Calculated properties

Formula	Space group	System	Functional	Remark	Substitution energy [eV]
triclinic In₃Ga₄P₇	P1, triclinic	Pb replacing In (site 2 of 3), 1 in every 6 substituted	PET-OMat-S (machine-learned potential)	-	1.36
trigonal HgCd₂S₂Se	P3m1, trigonal	In replacing Cd (next to 1 S and 3 Se), 1 in every 8 substituted	DFT (PBE)	-	0.37
In6P5As	P3m1	Ge substituting for P (site 5 of 5), 1 in 15	PET-OMAD-S (machine-learned potential)	-	1.24
trigonal TiSiC₂	P3m1, trigonal	vanadium replacing Ti (site 1 of 3), 1 in every 9 substituted	TPSS	doubtful: it includes the strain energy of another functional's geometry	0.59
rhombohedral ordered Cd₀.₅Hg₀.₅S₀.₅Se₀.₅	R3m, rhombohedral	In replacing Hg, at a (0001) biaxial strain of -1.5% (ordered structure's axes), site fraction 1/7	SevenNet-0+D3(BJ) (machine-learned potential)	-	-1.18
orthorhombic ordered TiW₀.₅Mo₀.₅Si₂	Pmm2, orthorhombic	vanadium replacing Ti (next to 4 Mo, 6 Si and 2 Ti), 1 in every 8 substituted	PET-OMat-S (machine-learned potential)	-	0.54
SnGe2SiO8	C2/m	Ga substituting for Sn, 1 in 4	DFT-LDA	doubtful: it includes the strain energy of another functional's geometry	0.19
tetragonal SrAg₂Ge₂	I4/mmm, tetragonal	Ba replacing Sr, 1 in every 5 substituted	MACE-MPA-0 (machine-learned potential)	-	0.04
cubic PdAs₂	Pa3̄, cubic	P replacing As, 1 in every 16 substituted	DFT (PBE)	-	0.00
CdTe	-	Hg replacing Cd, 1 in every 16 substituted	DFT (PBEsol)	-	0.49
cubic Mg₃P₂	Ia3̄, cubic	As replacing P (site 2 of 2), 1 in every 16 substituted	PET-OMat-S (machine-learned potential)	-	0.19
tetragonal CdS	I4̄m2, tetragonal	As replacing S, -0.5% biaxial strain in the (001) plane, 1/16 doping	MACE-MPA-0 (machine-learned potential)	-	1.45
cubic Ti₃Sb	Pm3̄n, cubic	Pb replacing Sb, 1 in every 8 substituted	PET-MAD-S 1.6 (machine-learned potential)	-	1.34
cubic Hf₃InN₄	Pm3̄m, cubic	Sn replacing In, 1 in every 4 substituted	DFT (PBEsol)	-	0.91
rhombohedral K₄CdAs₂	R3̄m, rhombohedral	Sr replacing K (10-fold site), 1 in every 16 substituted	PET-OMat-S (machine-learned potential)	-	-0.74
Cu3Pt	Pm-3m	Ga substituting for Cu, 1 in 24	DFT (PBE)	-	-1.20
orthorhombic AlNbO₄	Cmmm, orthorhombic	As replacing O (next to 1 Al and 2 Nb), 1 in every 16 substituted	DFT-LDA	-	8.53
hexagonal NaMo₃Se₃	P6₃/m, hexagonal	Li replacing Na, 1 in every 4 substituted	DFT-LDA	doubtful: it includes the strain energy of another functional's geometry	0.27
orthorhombic LiC₆	Cmmm, orthorhombic	N replacing C, 1 in every 24 substituted	r2SCAN meta-GGA	doubtful: it includes the strain energy of another functional's geometry	1.44
Ca₃PCl₃ perovskite	-	Ge replacing P, 1 in every 4 substituted	revTPSS	doubtful: it includes the strain energy of another functional's geometry	2.89
monoclinic Al₃PAsSb	Cm, monoclinic	Ge replacing Sb, 1 in every 6 substituted	DFT (PBE)	doubtful: it includes the strain energy of another functional's geometry	0.64
monoclinic TiPtSi₂	Pm, monoclinic	Au replacing Pt (site 2 of 4), 1 in every 8 substituted	DFT (PBE)	doubtful: it includes the strain energy of another functional's geometry	1.31
tetragonal RuNiAgAl₂	I4mm, tetragonal	Ir replacing Ru, 1 in every 5 substituted	DFT (PBE)	-	-0.80
Li2InAlSe4	I-4	Hg substituting for Al, 1 in 4	PBE+D3(BJ)	doubtful: it includes the strain energy of another functional's geometry	2.89
trigonal ThIrGa	P31m, trigonal	Cu replacing Ir (next to 3 Ga and 6 Th), 1 in every 9 substituted	DFT (PBEsol)	-	1.39
tetragonal ordered Ge₀.₅Si₂.₅N₄	I4̄, tetragonal	O replacing N (next to 1 Ge and 2 Si), 1 in every 16 substituted	MS2	doubtful: it includes the strain energy of another functional's geometry	-0.04
trigonal V₂Si₃C₅	P3m1, trigonal	Sb replacing Si (site 2 of 3), 1 in every 12 substituted	r2SCAN meta-GGA	doubtful: it includes the strain energy of another functional's geometry	3.26
orthorhombic ordered Ge₀.₅Si₀.₅O₂	Cmmm, orthorhombic	Cl replacing O (next to 1 Ge and 2 Si), 1 in every 16 substituted	PBE+D3(BJ)	doubtful: it includes the strain energy of another functional's geometry	5.02
InGa3Se3S	P3m1	Zn substituting for Ga (next to 1 In and 3 Se), 1 in 12	PBE+D3(BJ)	-	0.68
cubic K₂TaSbO₆	Fm3̄m, cubic	F replacing O, 1 in every 24 substituted	SevenNet-l3i5 (machine-learned potential)	-	-0.50
Ga3AlP2As2	P1	Zn substituting for Al, 1 in 4	DFT-LDA	doubtful: it includes the strain energy of another functional's geometry	1.21
Al4As3P	P-43m	Sn substituting for Al, 1 in 16	DFT (PBE)	-	1.86